| Compound | Space group | Functional | Theoretical band-gap energy [eV] |
|---|---|---|---|
| CoCu₃ | R3̄m, #166 | LAK | 0.00 |